Calculated properties

indium(III) arsenide (InAs) (space group #216), pulled along [100] under a steady isostatic pressure of 4 GPa, otherwise free to deform, stress and strain zeroed after pressurization by r2SCAN (remark: past the first instability in r2SCAN) -> transverse strain ε⊥ orthogonal to [010] and the load under an applied tensile strain of 22.5% -6.7 %, transverse strain ε⊥ orthogonal to [010] and the load under an applied tensile strain of 25% -7.3 %, transverse strain ε⊥ orthogonal to [010] and the load under an applied tensile strain of 27.5% -8.0 %, transverse strain ε⊥ orthogonal to [010] and the load under an applied tensile strain of 30% -8.9 %, transverse strain ε⊥ orthogonal to [010] and the load under an applied tensile strain of 32.5% -9.8 %, transverse strain ε⊥ orthogonal to [010] and the load under an applied tensile strain of 35% -11.2 %